tetragonal Be3 Hg1 Te4(103) surface [I-42m, No. 121] by r2SCAN+rVV10 => surface energy σ 0.6 J m-2
rhombohedral O3 Te1 [R-3c, No. 167], temperature: 300 by Boltzmann equation in PET-MAD, on a structure that the potential relaxed and DFT didn't => average κL at 300 K (MLIP, BTE) 59.70 W/mK, largest principal value of the lattice thermal conductivity tensor at 300 K (machine learning interatomic potential, phonon BTE) 77.71 W/mK, phonon thermal conductivity κph in the direction where it is lowest, from the Boltzmann equation with an ML potential at 300 K 50.69 W/mK, κph anisotropy ratio (max/min, 300 K, MLFF + BTE) 1.53, direction-averaged LTC in the isotopically pure limit at 300 K (MLP-based phonon BTE) 62.11 W/mK, MLIP-BTE average phonon linewidth normalized by frequency at 300 K 0.70 %